Formula  Symmetry  Case  Method  Result
Ti$_{4}$GeSi$_{7}$(010) slab  P$\bar{1}$  -  the study of adsorption in BEEF-vdW (on RPBE's structures)  spread of the adsorption energy of H over BEEF-vdW's ensemble 0.16 eV; spread of the adsorption energy of S over BEEF-vdW's ensemble 0.14 eV; spread of the adsorption energy of H less that of S over BEEF-vdW's ensemble 0.25 eV
1T-ZrTe2  P-3m1  (0001) surface  r²SCAN+D4  work function 5.02 eV
LaHfPt  P4/nmm  neutral La vacancy, La-rich  r2SCAN  formation energy 2.48 eV
CdSr$_{2}$TeO$_{6}$  Fm$\bar{3}$m  -  r²SCAN+rVV10  shear modulus 60 GPa; Young's modulus 157 GPa